Calculated properties

Crystal & System & Functional & Remark & Gibbs free energy of the product complex relative to the separated reactants at 25 °C [kJ/mol] \\
\hline
the aqueous cleavage of the Ge-Ge bond of Ge(OH)3-GeH3 (a cluster model of germanium) by OH⁻ & 3 further explicit waters, etchant at 1 mol/L, associative path & ωB97M-V/C-PCM//B3LYP-D4 & this method missed its lab check & -5.0 \\
Ge–N bond cleavage in Ge(OH)$_{3}$-NH$_{2}$ (a cluster model of an oxidized germanium nitride surface) by HF$_{2}$⁻ in aqueous solution & with 3 extra explicit water molecules and 1 M etchant, via an associative route & r²SCAN-D4/SMD//B3LYP-D4 & this method missed its lab check & -33.2 \\
aqueous cleavage of the Sb-O bond of Sb(OH)2-OSb(OH)2 (a cluster model of the native oxide of a III-V compound of Sb) by water & in neat water with 3 additional explicit waters, associative route & LC-ωPBE-D3(BJ)/SMD//B3LYP-D4 & this method missed its lab check & 17.9 \\
Ti–O scission reaction between HF and a water-solvated titanium silicate cluster (Ti(OH)$_{3}$-OSi(OH)$_{3}$) & with 3 extra explicit water molecules and 1 M etchant, route where the new group first attaches to the metal & LC-ωPBE-D3(BJ)/SMD//B3LYP-D4 & this method missed its lab check; includes the metal's uptake of water; the metal may hold too few waters; forms with a further bridge, which can be much lower, were left out & -2.1 \\
HCl attack on an YCl$_{2}$(H$_{2}$O)-OY(OH)$_{2}$(H$_{2}$O) cluster representing Y$_{2}$O$_{3}$ with Y–O bond rupture in aqueous medium & reactants plus 3 explicit H2O, preformed etchant complex conc. 1 M, incoming group attaches to the metal first & r²SCAN-D4/SMD//B3LYP-D4 & this method missed its lab check; includes the metal's uptake of water; the metal may hold too few waters; forms with a further bridge, which can be much lower, were left out & -83.1 \\
the aqueous cleavage of the Sn-O bond of Sn(OH)3-OSn(OH)3 (a cluster model of SnO2) by HF2⁻ & 3 further explicit waters, etchant at 1 mol/L, a path on which the metal first binds the new group & r²SCAN-D4/SMD//B3LYP-D4 & this method missed its lab check; includes the metal's uptake of water; the metal may hold too few waters; forms with a further bridge, which can be much lower, were left out & -117.9 \\
HF$_{2}$⁻ attack on a Ga(OH)F(H$_{2}$O)-OGa(OH)$_{2}$(H$_{2}$O) cluster representing Ga$_{2}$O$_{3}$ with Ga–O bond rupture in aqueous medium & with 3 extra explicit water molecules and 1 M etchant, route where the new group first attaches to the metal & ωB97M-V/C-PCM//B3LYP-D4 & this method missed its lab check; includes the metal's uptake of water; the metal may hold too few waters; forms with a further bridge, which can be much lower, were left out & -42.9 \\
H$_{3}$PO$_{4}$ attack on a GaCl$_{2}$(H$_{2}$O)-PH$_{2}$ cluster representing GaP with Ga–P bond rupture in aqueous medium & with 3 extra explicit water molecules and 1 M etchant, route where the new group first attaches to the metal & LC-ωPBE-D3(BJ)/SMD//B3LYP-D4 & this method missed its lab check; includes the metal's uptake of water; the metal may hold too few waters & -24.2 \\
the aqueous cleavage of the Si-Si bond of Si(SiH3)(CH3)(OH)-SiH3 (a cluster model of silicon with carbon) by OH⁻ & 3 further explicit waters, etchant at 1 mol/L, associative path & ωB97M-V/SMD//B3LYP-D4 & this method missed its lab check & -104.8 \\
SiF$_{3}$-NH$_{2}$ + H$_{3}$PO$_{4}$ reaction in water (Si–N bond breaking, silicon nitride cluster model) & with 3 extra explicit water molecules and 1 M etchant, via an associative route & PBE0-D3(BJ)/SMD//B3LYP-D4 & this method missed its lab check & -73.4 \\
aqueous cleavage of the Si-O bond of Si(OH)3-OSi(OH)3 (a cluster model of SiO2) by water (helped by NH4⁺) & with 3 extra explicit water molecules and 1 M etchant, via an associative route & LC-ωPBE-D3(BJ)/SMD//B3LYP-D4 & this method missed its lab check & 29.6 \\
aqueous cleavage of the Si-O bond of Si(CH2SiH3)(OH)2-OSiH3 (a cluster model of a low-k film or a silane's monolayer) by H3PO4 & with 3 extra explicit water molecules and 1 M etchant, via an associative route & PBE0-D3(BJ)/SMD//B3LYP-D4 & this method missed its lab check & 12.7 \\
aqueous cleavage of the Si-O bond of Si(OSi(OH)3)(OH)2-OSi(OH)3 (a cluster model of SiO2) by HF & with 3 extra explicit water molecules and 1 M etchant, via an associative route & PBE0-D3(BJ)/SMD//B3LYP-D4 & this method missed its lab check & -5.1 \\
aqueous cleavage of the Si-Si bond of Si(SiH3)(CH3)(OH)-SiH3 (a cluster model of silicon with carbon) by F⁻ & with 3 extra explicit water molecules and 1 M etchant, via an associative route & DLPNO-CCSD(T)/CBS//B3LYP-D4 plus ωB97M-V/SMD solvation & this method missed its lab check & -62.2 \\
aqueous cleavage of the Si-O bond of Si(OPO(OH)2)(OSiH3)2-OSiH3 (a cluster model of SiO2) by HF & with 3 extra explicit water molecules and 1 M etchant, via an associative route & PBE0-D3(BJ)/SMD//B3LYP-D4 & this method missed its lab check & -17.7 \\
Hf–N bond cleavage in Hf(OH)$_{3}$-NH$_{2}$ (a cluster model of an oxidized hafnium nitride surface) by HF$_{2}$⁻ in aqueous solution & with 3 extra explicit water molecules and 1 M etchant, route where the new group first attaches to the metal & LC-ωPBE-D3(BJ)/SMD//B3LYP-D4 & this method missed its lab check; includes the metal's uptake of water; the metal may hold too few waters & -180.4 \\
Ti–O bond cleavage in Ti(OH)$_{2}$F-OTi(OH)$_{3}$ (a cluster model of TiO$_{2}$) by F⁻ in aqueous solution & with 3 extra explicit water molecules and 1 M etchant, route where the new group first attaches to the metal & ωB97M-V/C-PCM//B3LYP-D4 & this method missed its lab check; includes the metal's uptake of water; the metal may hold too few waters; forms with a further bridge, which can be much lower, were left out & -12.4 \\
the aqueous cleavage of the Si-O bond of SiF3-OSi(OH)3 (a cluster model of SiO2) by water (helped by HF) & 3 further explicit waters, etchant at 1 mol/L, associative path & PBE0-D3(BJ)/SMD//B3LYP-D4 & this method missed its lab check & 26.5 \\
Mo–O bond cleavage in MoO$_{2}$(OH)-OMoO$_{2}$OH (MoO$_{3}$ cluster model) by acetic acid in aqueous solution & with 3 extra explicit water molecules and 1 M etchant, route where the new group first attaches to the metal & ωB97M-V/C-PCM//B3LYP-D4 & this method missed its lab check; includes the metal's uptake of water; the metal may hold too few waters; forms with a further bridge, which can be much lower, were left out & 68.3 \\
the aqueous cleavage of the Si-N bond of Si(OH)3-NHSiH3 (a cluster model of silicon nitride) by water (helped by NH4⁺) & 3 further explicit waters, etchant at 1 mol/L, associative path & PBE0-D3(BJ)/SMD//B3LYP-D4 & this method missed its lab check & -12.9 \\
aqueous cleavage of the Ge-Ge bond of Ge(OH)2-Ge on an edge of a ten-atom cage cut from germanium and capped with H, as on a (100) face (a cluster model of germanium) by HF & with 3 extra explicit water molecules and 1 M etchant, via an associative route & ωB97M-V/C-PCM//B3LYP-D4 & this method missed its lab check & 26.8 \\
HF attack on a GeH$_{2}$(OH)-SnH$_{3}$ cluster representing GeSn with Ge–Sn bond rupture in aqueous medium & with 3 extra explicit water molecules and 1 M etchant, via an associative route & ωB97M-V/C-PCM//B3LYP-D4 & this method missed its lab check & 16.5 \\
aqueous cleavage of the Si-N bond of Si(NH2)3-NHSiH3 (a cluster model of silicon nitride) by H2O2 (keeping its O-O bond) & with 3 extra explicit water molecules and 1 M etchant, via an associative route & LC-ωPBE-D3(BJ)/SMD//B3LYP-D4 & this method missed its lab check & -40.0 \\
aqueous cleavage of the Si-N bond of SiCl(OH)2-NHSiH3 (a cluster model of nitride with leftover Cl) by acid hydrolysis with H3O⁺ & with 3 extra explicit water molecules and 1 M etchant, via an associative route & PBE0-D3(BJ)/SMD//B3LYP-D4 & this method missed its lab check & -26.5 \\